First-principles data

CoSi$_2$ (cobalt disilicide) in Fm-3m (fluorite-type structure, in tension along [211], other stresses relaxed) was studied in RPBE (remark: past the first instability in r2SCAN), where its true tensile stress at 10% strain equals 12.5 GPa, its true tensile stress at 11.2% strain equals 13.0 GPa, its true tensile stress at 12.5% strain equals 14.7 GPa, its true tensile stress at 15% strain equals 18.6 GPa, its true tensile stress at 17.5% strain equals 21.9 GPa and its true tensile stress at 20% strain equals 24.5 GPa. Within PBEsol, Co in P63/mmc (in uniaxial strain normal to (0001), lateral lattice held) is found to have a true tensile stress at 1.2% strain of 5.30 GPa, a true tensile stress at 3% strain of 12.4 GPa, a true tensile stress at 6% strain of 21.8 GPa and a true tensile stress at 9% strain of 29.0 GPa. FeAl (iron monoaluminide) in Pm-3m (in tension along [111], other stresses relaxed) was studied in r²SCAN (remark: a lower, probably false magnetic state was set aside; run without spin, though a magnetic state lies lower at the highest stress), where its true tensile stress at 1% strain equals 3.70 GPa, its true tensile stress at 2.5% strain equals 8.65 GPa, its true tensile stress at 5% strain equals 15.5 GPa, its true tensile stress at 7.5% strain equals 20.8 GPa, its true tensile stress at 10% strain equals 24.8 GPa and its true tensile stress at 12.5% strain equals 27.6 GPa. Within PBEsol, ordered Nb-for-Cu substitution (1 per 16 Cu sites) in Cu (copper) in Fm-3m (neutral Cu15Nb cell of symmetry Im-3m, in tension along [110], other stresses relaxed) is found to have a true tensile stress at 1% strain of 1.27 GPa, a true tensile stress at 2.5% strain of 2.74 GPa, a true tensile stress at 5% strain of 4.11 GPa, a true tensile stress at 6.2% strain of 4.37 GPa, a true tensile stress at 6.8% strain of 4.42 GPa and a true tensile stress at 7.5% strain of 4.35 GPa.